Calculated properties

amorphous Ta2O5 film surface with an areal OH density of 4.7/nm², reaction O-H* + HfCl4 → O-HfCl3* + HCl at a full inhibitor layer of butylphosphonic acid (bound by BuPO3H2 + OH* → PC4H10O3* + H2O; 4.7 per nm²), less one molecule per cell,, in-plane cell area 1.27 nm² by r2SCAN+rVV10 (remark: not checked against measurements; an unconfirmed saddle; one patch of a glass that a learned potential made; the reference layer relaxed to a lower form; the slab has a lower form) => TS energy relative to separated reactants 0.51 eV, activation energy from the adsorbed state 2.18 eV, TS energy on the inhibited surface relative to that on the uninhibited surface, each at its best site 1.89 eV
amorphous indium gallium zinc oxide with an atomic ratio of In:Ga:Zn = 1:1:2, O atom (bonded to 1 In and 3 Zn; 3.07 Å from the defect) at interstitial H (charge -1; as a hydroxyl; nearest metals Zn at 2.3 Å, Zn at 2.4 Å, In at 2.5 Å, Ga at 2.6 Å and Ga at 2.8 Å) by HSE06 on r2SCAN geometries (remark: such values missed their lab check; a learned potential made the glass; it may ionize in a larger cell; metals trap two of the electrons, and in HSE06 such forms are almost never as stable as charge +1) => ¹⁷O quadrupole coupling constant (C_Q) 1.97 MHz